First-principles data

Q: What does rVV10 give for TaSnSe3Te (space group P3m1)?
A: The density is 6.960 g/cm³, the mean distance to the nearest neighbour is 2.797 Å, the lattice constant a is 3.604 Å, the lattice constant c is 14.09 Å and the mean distance from the Sn site to its 6 nearest neighbours is 3.049 Å.

Q: What does optB88-vdW give for Hf4Pt3NiGe4 (space group R3m)?
A: The hole mass (harmonic mean over directions) is 0.405 m_e.

Q: What does DFT (PBE) give for SnPb3Se4 (space group Cmmm) (+0.75% (001) biaxial strain)?
A: The lattice constant a is 8.796 Å, the lattice constant b is 12.42 Å, the lattice constant c is 4.334 Å, the density is 7.406 g/cm³, the mean distance to the nearest neighbour is 3.076 Å and the shortest distance from Se to its first shell of neighbours is 3.055 Å.

Task: estimate the HSE03 result for Cu2LiScF6 (space group Fm-3m) (at 6 GPa).
Answer: calculated band gap 2.29 eV

Q: What does rev-vdW-DF2 give for W3MoS5Se3 (space group Pm)?
A: The shortest distance from W to its first shell of neighbours is 2.402 Å and the longest distance from W to its first shell of neighbours is 2.545 Å.

Task: estimate the WC result for Mg4GeSiO8 (space group P3m1).
Answer: mean electron mass 0.40 m_e

Q: What does MACE-MPA-0 (machine-learned potential) give for ordered Ge0.5Si2.5N4 (space group Pm) (+0.8% (010) biaxial strain)?
A: The volume is 11.0 Å³/atom.

Task: estimate the vdW-DF-cx result for ordered Hf1.5Ti1.5N2 (space group R32) (at 4 gigapascals).
Answer: density of states within about 0.2 eV of the Fermi level 0.401 states/eV per atom

Task: estimate the DFT-LDA result for Hg4S3Te (space group I-42m) (Fmm2 order).
Answer: shear modulus (Hill average) 14.64 GPa, Young's modulus (Hill average) 40.49 GPa, highest zone-centre vibration of the computed cell 269.4 cm⁻¹, energy relative to the P-4m2 order -3.781 meV/atom, Poisson's ratio (Hill average) 0.383 and longitudinal speed of sound in a polycrystal 3.111 km/s

Q: What does PBE+D3(BJ) give for Pt3SSe5 (space group P3m1)?
A: The lattice constant a is 3.742 Å, the lattice constant c is 14.32 Å, the density is 9.677 g/cm³ and the mean distance to the nearest neighbour is 2.503 Å.

Task: estimate the DFT (PBEsol) result for SnGeSi2O8 (space group Cmm2) (+1.6% (100) biaxial strain).
Answer: longest distance from Sn to its first shell of neighbours 2.059 Å and strain normal to the (100) plane -0.615 %

Q: What does r2SCAN meta-GGA give for TiMo3N2 (space group Imm2)?
A: The volume is 11.9 Å³/atom.

Task: estimate the SevenNet-l3i5 (machine-learned potential) result for AgInAsI (space group R3m).
Answer: lowest optical phonon at the zone centre (negative if imaginary) 24.15 cm⁻¹

Task: estimate the DFT (PBEsol) result for WTiRu2O8 (space group P2/m).
Answer: volume 10.6 Å³/atom

Task: estimate the DFT-LDA result for AgInCl4 (space group C2/m) (-1.5% (100) biaxial strain).
Answer: volume 22.8 Å³/atom

Task: estimate the GFN1-xTB (tight binding) result for ordered Sn0.5Ge0.5 (space group P63mc) (+1.2% (11-20) biaxial strain).
Answer: volume 28.6 Å³/atom

Task: estimate the DFT (PBE) result for Cr5Te8 (space group P-3m1) (at 2 gigapascals).
Answer: calculated band gap 0.00 eV

Task: estimate the r2SCAN meta-GGA result for MnTi3O7 (space group P21/m).
Answer: net moment 0.00 μB/atom

Task: estimate the SevenNet-l3i5 (machine-learned potential) result for K5NaSe3 (space group P-62m).
Answer: volume 37.7 Å³/atom

Q: What does DFT (PBE) give for Ga3AlN2As2 (space group P3m1)?
A: The energy of formation is -0.19 eV/atom.

Q: What does PBE+D3(BJ) give for ordered SnSe0.75S1.25 (space group Cm)?
A: The mean electron mass is 0.34 m_e.

Task: estimate the WC result for HfWTi2O8 (space group Imm2).
Answer: largest spin moment on one atom 0.855 μB

Q: What does DFT (PBEsol) give for TiNbSi2 (space group Immm)?
A: The volume is 14.9 Å³/atom.

Q: What does DFT (PBE) give for CuAsO2 (space group P3m1) (at 4 gigapascals)?
A: The calculated smallest direct gap is 1.673 eV.